Calculated properties

Formula & Symmetry & Theory & Mean atomic volume [Å3/atom] \\
\hline
Ruddlesden–Popper Ho$_2$Ti$_2$O$_5$S$_2$ & - & r2SCAN & 14.7 \\
orthorhombic Nb$_6$W$_5$Al & Immm & r2SCAN & 16.9 \\
trigonal CaCoRuO$_6$ & P312 & r2SCAN+U & 11.9 \\
tetragonal K$_2$NaBiO$_4$ & I-4 & r2SCAN & 18.9 \\
orthorhombic ZrTa$_5$Nb$_6$ & Immm & r2SCAN & 18.4 \\
YScPdAu & F-43m & r2SCAN & 20.5 \\
orthorhombic Ga$_5$As$_3$Te$_3$ & Pmm2 & r2SCAN+rVV10 & 26.1 \\
tetragonal Ca$_2$Pt$_4$Al$_3$Sn & P-4m2 & r2SCAN & 19.5 \\
Sc12Ni6Al & Im-3 & r2SCAN & 19.1 \\
orthorhombic GdPdGe & Pmmn & r2SCAN & 19.8 \\
monoclinic Ba$_5$YTe$_6$ & C2/m & r2SCAN+rVV10 & 40.0 \\
tetragonal Fe$_6$Co$_2$N & I4/mmm & r2SCAN & 11.2 \\